NiAg2Cu2Al5 intermetallic (Cm, No. 8), Sn dopant on an Al site (Sn(Al)) (next to 4 Ag, 1 Cu and 1 Ni), substituted fraction x = 1/15 / DFT (PBEsol) / lattice parameter along the a axis: 12.21 Å / length of lattice vector b: 4.084 Å / unit-cell parameter c: 7.283 Å / mean dopant–neighbour distance over the 6 closest atoms: 2.703 Å / change in average atomic volume: 2.023 %
As2In5Sb3 (I-4m2, No. 119), (100) surface, 9.2 Å slab / DFT (PBE) / CBM depth below vacuum: 4.05 eV
ClF4Ge4N (Cm, No. 8), freestanding sheet, thickness 1 layer / HSE06@PBE (remark: doubtful) / CBM depth below vacuum: 1.88 eV
MnFeNi intermetallic (I4mm, No. 107), (110) surface, 6.9 Å slab / DFT (PBEsol) / surface energy γ: 2.91 J/m^2